First-principles data

According to PET-MAD (a learned potential), Si migration along O-Si⁴⁺-O in amorphous SiO₂ (model B, around site 110, Si-O-Si angles 144° and 135°) has a diffusion barrier of 0.0300 eV.

At the r²SCAN level, a substitutional sulfur impurity at the amorphous-Ti₀.₅₀Si₀.₅₀-on-Si contact (sample 14, atomic plane 2, Si site 2, first shell of 2 Ti and 3 Si) shows a dopant-induced volume change of 18.5 Å^3, an energy retained once the dopant has been removed of 0.20 eV and a magnitude of the irreversible volume change left after dopant removal of 15 Å^3.